| formula | space group | method | D(E) averaged from about 0.2 eV below to about 0.2 eV above E_F [states/eV per atom] |
|---|---|---|---|
| CuInSn | R-3m, #166 | WC+SOC | 0.373 |